CeRh2 in Fd-3m | r2SCAN | ε″ (interband, 0.5 eV) 74 | ε″ (interband, 0.75 eV) 70 | ε″ (interband, 1 eV) 53 | ε″ (interband, 1.25 eV) 68 | ε″ (interband, 1.5 eV) 52 | ε″ (interband, 2 eV) 29